An O atom (bonded to 1 Ga and 3 Zn; 3.06 Å from the defect) at an O vacancy holding one H (charge +1; as H on metal; the missing O was bonded to 1 Ga and 2 Zn; nearest metals Zn at 1.7 Å, Zn at 2.0 Å, Ga at 2.9 Å, Ga at 3.0 Å and Ga at 3.4 Å) in amorphous GaZnO_x (Ga/Zn = 1/1) was studied in LAK on r2SCAN geometries (remark: such values missed their lab check; a learned potential made the glass), where its oxygen-17 quadrupolar coupling C_Q equals 3.45 MHz.